Computed values

With PBEsol, we obtain for the band of the symmetric Si-C stretch of CH3 bonded to Si (mixed with the symmetric Si-O stretch of O bonded to two Si; one mode per cell) at the reacting site before the step O-SiMe3* + SiH2Cl2 → O-SiH2Cl* + SiMe3Cl (earlier: SiMe3(NMe2) binds at O-H and loses NMe2 as HNMe2) on α-cristobalite SiO2(101) slab bearing 4.9 single silanols (≡Si-OH) per square nanometer of surface (in-plane cell area of 1.6 nm²) (remark: not checked against measurements; less sure, as it couples to atoms that were held) an out-of-plane IR intensity per cell of 5.6 km/mol.

With r2SCAN+rVV10, we obtain for the band of the antisymmetric Si-N stretch of N bonded to three Si (mixed with the skeletal bend at Si bonded to three C and N; the higher in wavenumber of 2 such; one mode per cell) at the reacting site after the step SiMe3(NMe2) → SiMe3* + NMe2* on Si3N4(0001) (β phase, clean surface) (in-plane cell area of 1.5 nm²) (remark: not checked against measurements; the product may have lower forms) an out-of-plane IR intensity per cell of 14 km/mol.

Calculations on the band of the W-C stretch of C bonded to O, Ru and W (mixed with the skeletal bend at C bonded to O and W; skeletal bend at W bonded to four C and four Ru; 2 modes per cell) at the reacting site after the step W(CO)5* → W(CO)4* + CO* (earlier: W(CO)6 dissociates at its bond to CO) on pristine Ru(0001) (in-plane cell area of 1.0 nm²) with PBEsol (remark: not checked against measurements; the product may have lower forms) yield an out-of-plane IR intensity per cell of 8.4 km/mol.

Calculations on the band of the Si-H stretch of SiH bonded to two Si and Sn (one mode per cell) at the reacting site before the step H* + H* → H2(g) (at neighbouring atoms of two dimers in one row (Si-H and Sn-H)) on H/Si(001)-(2×1) (in-plane cell area of 2.4 nm²) with PBEsol (remark: not checked against measurements) yield an out-of-plane IR intensity per cell of 14 km/mol.

Calculations on the band of the symmetric Mo-O stretch of O bonded to Cu and Mo (one mode per cell) at the reacting site after the step MoO2Cl2 → MoO2Cl* + Cl* on pristine Cu(111) (in-plane cell area of 0.9 nm²) with r2SCAN+rVV10 (remark: not checked against measurements; the product may have lower forms) yield an out-of-plane IR intensity per cell of 3.9 km/mol.

With r2SCAN+rVV10, we obtain for the band of the S-H stretch of hydrogen-bonded SH2 bonded to Zn (the higher in wavenumber of 2 such; one mode per cell) on zinc-blende ZnS(110), with one H2S for each top Zn, a third of them split into SH and H (1.2 nm² cell) (remark: not checked against measurements) an out-of-plane IR intensity per cell of 36 km/mol.

Calculations on the band of the rock of AsH2 bonded to Ge (mixed with the wag of AsH2 bonded to Ge; one mode per cell) at the reacting site after the step AsH3(g) → AsH2* + H* (at two bonded surface atoms (bare Ge and bare Ge)) on otherwise H-passivated (110) surface of Ge (in-plane cell area of 1.4 nm²) with r2SCAN+rVV10 (remark: not checked against measurements; the product may have lower forms) yield an out-of-plane IR intensity per cell of 0.0 km/mol.

With r2SCAN+rVV10, we obtain for the band of the Ga-O stretch of OH bonded to Ga and In (2 modes per cell) at the reacting site after the step O-GaMe2* + H2O → O-GaMe(OH)* + CH4 (earlier: GaMe3 binds at O-H and loses Me as CH4) on amorphous InGaZnO4 with a surface OH density of 6.9 nm⁻² (in-plane cell area of 1.2 nm²) (remark: not checked against measurements; one small patch, and a learned potential made the glass; the product may have lower forms) an out-of-plane IR intensity per cell of 75 km/mol.

With rev-vdW-DF2, we obtain for the band of the wag of CH2 bonded to C and Ir (one mode per cell) at the reacting site after the step Pt(MeCp)Me3 → C9H15Pt* + H* (Pt(MeCp)Me3 dissociates at a C-H bond of the ring's methyl) on Ir(111) + 1/4 ML O (fcc hollows, 2×2) (in-plane cell area of 1.0 nm²) (remark: not checked against measurements; the product may have lower forms) an out-of-plane IR intensity per cell of 0.2 km/mol.

With PBEsol, we obtain for the band of the umbrella of CH3 bonded to Al (the lower in wavenumber of 2 such; one mode per cell) at the reacting site after the step O-SiMe3* + Al2Me6 → O-Al2Me5* + SiMe4 (earlier: SiMe3(NMe2) binds at O-H and loses NMe2 as HNMe2) on hydroxylated α-Al2O3(0001), with 15.3 bridging OH per nm² (1.4 nm² cell) (remark: not checked against measurements; the product may have lower forms) an out-of-plane IR intensity per cell of 29 km/mol.

With rev-vdW-DF2, we obtain for the band of the symmetric Si-C stretch of CH3 bonded to Si (the higher in wavenumber of 2 such; one mode per cell) at the reacting site after the step N-H* + SiMe3(NMe2) → N-SiMe3* + HNMe2 on NH2/H-terminated AlN(10-10) (one NH2 on each surface Al, one H on each surface N) (in-plane cell area of 0.9 nm²) (remark: not checked against measurements; the product may have lower forms; less sure, as it couples to atoms that were held) an out-of-plane IR intensity per cell of 1.1 km/mol.

With rev-vdW-DF2, we obtain for the band of the antisymmetric deformation of CH3 bonded to Si (2 modes per cell) at the reacting site after the step SiMe3(NMe2) → SiMe3* + NMe2* on bare Mo(110) (1.1 nm² cell) (remark: not checked against measurements; the product may have lower forms) an out-of-plane IR intensity per cell of 0.3 km/mol.

With rev-vdW-DF2, we obtain for the band of the antisymmetric Hf-O stretch of OH bonded to two Hf (one mode per cell) at the reacting site before the step O-H* + O-HfCl3* → (O)2HfCl2* + HCl (earlier: HfCl4 binds at O-H and loses Cl as HCl) on amorphous HfO2 with 6.7 OH per nm² (1.2 nm² cell) (remark: not checked against measurements; one small patch, and a learned potential made the glass) an out-of-plane IR intensity per cell of 31 km/mol.

With PBEsol, we obtain for the band of the rock of CH3 bonded to N (mixed with the antisymmetric N-C stretch of CH3 bonded to N; the 3rd highest in wavenumber of 4 such; one mode per cell) at the reacting site after the step SiMe3(NMe2) → SiMe3* + NMe2* on bare hexagonal-structure La2O3(0001) slab (in-plane cell area of 1.2 nm²) (remark: not checked against measurements; the product may have lower forms; rough, from few k-points) an absolute IR intensity A per cell (E ∥ surface, both directions summed) of 13 km/mol.

With PBEsol, we obtain for the band of the Zn-O stretch of OH bonded to Zn (4 modes per cell) on hydroxyl-terminated wurtzite-type ZnO(10-10) with 3.0 terminal and 3.0 bridged OH per nm² plus 3.0 coadsorbed H2O per nm² (in-plane cell area of 1.3 nm²) (remark: not checked against measurements) an out-of-plane IR intensity per cell of 50 km/mol.

With PBEsol, we obtain for the band of the symmetric Si-H stretch of SiH2 bonded to two Si (one mode per cell) at the reacting site after the step Si2H6(g) → Si2H5* + H* (at the two atoms of one dimer (bare Si and bare Si)) on clean Si0.5Ge0.5(001)-2×1 (2.5 nm² cell) (remark: not checked against measurements; the product may have lower forms; rough, from few k-points) an absolute IR intensity A per cell (E ∥ surface, both directions summed) of 18 km/mol.

With r2SCAN+rVV10, we obtain for the band of the symmetric C-H stretch of CH2 bonded to C and Zn (mixed with the antisymmetric C-H stretch of CH3 bonded to C; one mode per cell) at the reacting site after the step ZnEt2 → ZnEt* + Et* on pristine Rh(111) (in-plane cell area of 1.0 nm²) (remark: not checked against measurements; the product may have lower forms) an out-of-plane IR intensity per cell of 2.5 km/mol.